Computed values

r²SCAN predicts that rhombohedral Mg<sub>2</sub>Cu<sub>3</sub>SbO<sub>6</sub> [R-3c] has a mean Bader charge (Cu) of 0.58 e, a mean Bader charge (Mg) of 1.76 e, a mean Bader charge (Sb) of 3.01 e and a mean Bader charge (O) of -1.38 e.

r²SCAN predicts that TaRu6Ga5 [Cmmm] has a mean Bader charge (Ta) of 1.47 e, a mean Bader charge (Ru) of -0.66 e and a mean Bader charge (Ga) of 0.50 e.

r²SCAN predicts that ScNiZn11 [C2/m] has a mean Bader charge (Sc) of 1.55 e, a mean Bader charge (Ni) of -0.46 e and a mean Bader charge (Zn) of -0.10 e.

r²SCAN gives trigonal Al<sub>8</sub>YCa<sub>3</sub> [P3m1] a mean Bader charge (Ca) of 1.26 e, a mean Bader charge (Y) of 1.42 e and a mean Bader charge (Al) of -0.65 e.